Calculated properties

| Compound | Space group | System | Method | Remark | Result | experiment |
|---|---|---|---|---|---|---|
| GaMg3N | Pm-3m, No. 221 | - | r2SCAN, from the optical spectrum | - | intraband plasma frequency 5.00 eV | - |
| MgSi3C2N2 | Pmn21, No. 31 | - | r²SCAN | - | ΔH_f -0.72 eV atom⁻¹ | - |
| KNbO2 | P63/mmc | - | r²SCAN | - | magnetization M 0.00 Bohr magnetons per atom | - |
| Ca3B7C13 | Pmm2 | - | PBEsol | - | modulus of elasticity in shear 69 GPa; Young's modulus 176 GPa | - |
| orthorhombic AgSCN | Pnnm, No. 58 | - | r²SCAN | - | magnetization M 0.00 Bohr magnetons per atom | - |
| Mg3ZnO8NH3 | P21, No. 4 | - | r2SCAN+rVV10 | - | D_calc 3.12 g cm⁻³; decomposition energy (negative if stable) 31 meV/atom; cohesive energy per atom 4.35 eV atom⁻¹ | - |
| Fe2O3CF4 | P21/c, No. 14 | - | r2SCAN+U+rVV10 | - | bulk modulus 29 GPa | - |
| Ta4LiC4 | I4/m, No. 87 | - | linear response in r2SCAN | - | λ_ep (r2SCAN) 0.44 | - |
| LuNaO2 | R-3m, No. 166 | temperature: 300 | Boltzmann equation in PET-MAD, on a structure that the potential relaxed and DFT didn't | - | average lattice thermal conductivity at room temperature from the Boltzmann transport equation with a machine-learned potential 9.23 W/mK; MLIP-BTE lattice thermal conductivity κ_L in the best-conducting direction at room temperature 11.75 W/mK; lattice thermal conductivity along the least conductive direction at room temperature (BTE, machine-learned potential) 4.19 W/mK; lattice thermal conductivity anisotropy ratio κ_max/κ_min at room temperature (BTE, machine-learned potential) 2.80; isotopically pure mean κ_L at room temperature (MLIP, BTE) 9.23 W/mK; phonon ⟨Γ/ω⟩ at room temperature (MLIP, BTE) 2.64 % | - |
| Mo3B4 | Immm | (150) surface | PBEsol | - | surface energy σ 2.42 J m⁻² | - |
| AlZn2O2N | Cmc21, No. 36 | (100) slab | r²SCAN | - | ionization potential 5.78 eV | - |
| VMn3S4 | Pm-3m, No. 221 | - | HSE06 | - | calculated minimum direct band gap 3.20 eV | - |
| BaLaScZrO6 | C2/m | - | LDA | - | modulus of elasticity in shear 88 GPa; Young's modulus 226 GPa | - |
| CoO2 | Pnnm | - | r²SCAN | - | bulk modulus 246 GPa | - |
| LiMg6Ga2AlTe9 | Cm | gap: HSE06, wavelength: 589, thickness: 500 | r2SCAN with spin-orbit coupling, by independent particles and with the shift to HSE06's gap, where absorption reaches 1 per μm | - | E(α = 1 μm⁻¹) with SOC 1.17 eV | - |
| V2O5 | P6/mmm, No. 191 | (10-11) slab | r²SCAN | perhaps lowered by a distortion | surface energy σ 0.06 J m⁻² | - |
| Sn3Cu10 | P63/m, No. 176 | - | a learned potential, Reuss's bound at 300 K, on a structure that the potential relaxed and DFT didn't | - | MLIP-predicted bulk modulus (Reuss average) at room temperature 114.8 GPa | - |
| Hf3B2C2 | R-3m, No. 166 | - | r²SCAN | - | ρ(300 K) for 8 nm × 8 nm wire from r2SCAN 39.7 μΩ cm | - |
| SnHfTe3 | Fddd, No. 70 | temperature: 600, bands: hse06, carriers: holes, doping: 19 | AMSET without the carriers' screening of phonons (r2SCAN's bands fitted to HSE06's, with spin-orbit coupling) | - | Seebeck coefficient calculated with AMSET at 600 K and a hole concentration of 10¹⁹ cm⁻³ 413 μV/K; AMSET power factor S²σ at optimal hole doping at 600 K 13.4 μW/(cm K²); peak thermoelectric power factor (PF) for holes along the most favorable axis calculated with AMSET at 600 K 19.3 μW/(cm K²); thermoelectric power factor (PF) anisotropy ratio, best/worst axis, with hole doping optimized for the best axis (AMSET, T = 600 K) 2.8; maximum p-type thermoelectric figure of merit at 600 K (assumed κ_L) 0.62 | - |
| BiNbO8Se2 | Aem2, No. 39 | - | r2SCAN+rVV10 | - | ΔH_f -1.59 eV atom⁻¹ | - |
| CsAsTe | P-421c, No. 114 | (001) slab | r2SCAN+rVV10 | - | surface energy σ 0.21 J m⁻² | - |
| HfMgH4 | R-3m, No. 166 | - | r²SCAN | - | D_calc 6.64 g cm⁻³; decomposition energy (negative if stable) -5 meV/atom; cohesive energy per atom 3.32 eV atom⁻¹; DOS at the Fermi level 0.08 per eV per atom | - |
| Pt2ScSi | Cmcm, No. 63 | - | r²SCAN | - | r2SCAN logarithmically averaged phonon energy ħω_log 12.0 meV; λ⟨ω²⟩ (r2SCAN) 131 meV² | - |
| TlAu2Na | Cmcm, No. 63 | (010) slab | r²SCAN | - | workfunction 2.63 eV | - |
| RhB | P-6m2, No. 187 | - | r²SCAN | - | ΔH_f -0.28 eV atom⁻¹ | - |
| MnO | I-4m2, No. 119 | - | HSE06 | - | calculated band gap E_g 1.75 eV | MnO (Fm-3m): band gap = 3.6 eV (298 K) |
| CuLaSbO | P4/nmm, No. 129 | (102) slab | r2SCAN+rVV10 | - | workfunction 4.04 eV | - |
| SnPtRuZrHfTe | Pmm2, No. 25 | - | r²SCAN | - | modulus of elasticity in shear 65 GPa; Young's modulus 169 GPa | - |
| Sn3TeS6 | C2, No. 5 | (023) slab | r2SCAN+rVV10 | - | surface energy σ 0.46 J m⁻² | - |
| RuVLiGe | F-43m, No. 216 | - | r²SCAN | - | volume 12.9 Å3/atom | - |
| BiCdSrCs2As | Pbam, No. 55 | - | HSE06 | - | calculated band gap E_g 0.59 eV | - |
| SnCuAgTe3 | P21/m, No. 11 | (102) slab | r2SCAN+rVV10 | - | surface energy σ 0.34 J m⁻² | - |